First-principles data

r2SCAN run on RbTe (P-62m, No. 189) finished: theoretical band gap E_g = 0.78 eV
r2SCAN run on NaTe (P6₃/mmc, No. 194) finished: magnetization M = 0.00 Bohr magnetons per atom
r2SCAN run on LiF (lithium fluoride) (R3m, No. 160) finished: magnetization M = 0.00 Bohr magnetons per atom
HSE06 run on MgGeF₆ (magnesium hexafluorogermanate) (R-3, No. 148) finished: theoretical band gap E_g = 8.73 eV